We ran DFT (r2SCAN) on MoRhIr6 (P-6m2) and found that its states at Fermi level with spin-orbit coupling is 0.95 per eV per atom.
We ran DFT (r2SCAN) on TiIrPdAl (F-43m) and found that its states at Fermi level with spin-orbit coupling is 0.59 per eV per atom.
When Pd2Pt6Sn (P42/mnm) is calculated with DFT (r2SCAN), the states at Fermi level with spin-orbit coupling is 0.87 per eV per atom.
We ran DFT (r2SCAN) on Mg5Au4Zn4 (I4/m) and found that its states at Fermi level with spin-orbit coupling is 0.26 per eV per atom.